{"compound": "LiFeN", "space_group": "P6_3mc, #186", "system": "-1.5% uniaxial strain along [0001]", "method": "PBEsol", "energy relative to the unstrained structure [meV atom⁻¹]": 0.828, "uniaxial stress (+ tensile, − compressive) [GPa]": -1.440}